Calculated properties

With DFT (r2SCAN), we obtain for orthorhombic IrPS (Pca2$_{1}$, no. 29) a volume per atom of 15.2 Å^3/atom. With DFT (r2SCAN), we obtain for orthorhombic ZrTaOs (Imma, no. 74) a volume per atom of 18.4 Å^3/atom. Calculations on tetragonal MgZr$_{2}$Zn$_{2}$ (P4/mbm, no. 127) with DFT (r2SCAN) yield a ħω_p of 2.51 eV, a root mean square (RMS) electron velocity on the Fermi surface of 2.94 ×10⁵ m/s, a ρλ of 25.0 ×10⁻¹⁶ Ω m², a minimum plasma energy ħω_p of 2.44 eV, a Drude plasma energy (maximum over directions) of 2.65 eV and a ρ$_{0λ}$ along the best axis of 23.5 ×10⁻¹⁶ Ω m². With DFT (r2SCAN), we obtain for Th2SbON (I-4m2) a volume per atom of 21.2 Å^3/atom. With hybrid DFT (HSE06), we obtain for La4PdSi3 (Pmm2) a calculated electronic band gap of 0.00 eV. With r2SCAN+U, we obtain for triclinic CuNi$_{2}$Ti$_{3}$(PO$_{4}$)$_{6}$ (P1, no. 1) an electron effective mass m$_{n}$* (density of states) of 12 m0, a conduction-band effective DOS at 300 K of 1e+21 per cm³, an energy separation to the next conduction band of the same spin of 0.39 eV, a density-of-states mass m$_{d}$* for holes of 14 m0, an effective density of states in the valence band at 300 K of 1.4e+21 per cm³ and a ΔE to next VB (same spin) of 0.64 eV. Calculations on monoclinic HfMnZn$_{11}$ (C2/m, no. 12) with DFT (r2SCAN) yield a hafnium 5d density of states at the Fermi energy per eV per hafnium atom of 0.83, a manganese 3d density of states at the Fermi energy per eV per manganese atom of 0.55 and a zinc 3d density of states at the Fermi energy per eV per zinc atom of 0.007. Calculations on hexagonal La$_{3}$Mg$_{2}$Rh$_{3}$ (P6$_{3}$/mcm, no. 193) with DFT (r2SCAN) yield a ρλ along the worst axis of 26.2 ×10⁻¹⁶ Ω m² and a transport spin polarization of -18 %.